Computed values

MP2 (PySCF) gives H3Si-OSi(OH)3 a Si-O bond energy of 5.968 eV, a F-atom reaction energy of -0.675 eV and a ΔE for the reaction with a CF radical of -1.290 eV.